Q: What does r2SCAN+rVV10 give for DyZrSb (space group I4/mmm)?
A: The elastic tensor component C11 is 123 GPa, the elastic tensor component C12 is 72.1 GPa, the elastic tensor component C13 is 48.5 GPa, the elastic tensor component C33 is 175 GPa, the elastic tensor component C44 is 47.2 GPa and the elastic tensor component C66 is 69.9 GPa.

Q: What does r2SCAN meta-GGA give for La(SO4)Cl (space group P21/c)?
A: The elastic tensor component C11 is 90.5 GPa, the elastic tensor component C12 is 41.6 GPa, the elastic tensor component C13 is 36.1 GPa, the elastic tensor component C22 is 103 GPa, the elastic tensor component C23 is 37.6 GPa and the elastic tensor component C33 is 68.5 GPa.